crystal	case	method	remark	result
Mo-site Au in amorphous MoN	averaged over sites	PBEsol on r²SCAN geometries	not checked against measurements; a learned potential made the glass; other atoms move most in some hops; some hops end in hardly any well; sites were chosen for an easy hop of the host's atom	migration energy for exchange with a neighbouring Mo vacancy 0.39 eV
the gas-phase oxidative addition Mo(EtCp)2 + Si2H6 → Mo(EtCp)2(SiH3)2	-	ωB97M-V//ωB97X-D3(BJ)	this method missed its lab check on activation energies	enthalpy of activation at 298 K (triplet pathway, from separated reactants) 42.6 kJ/mol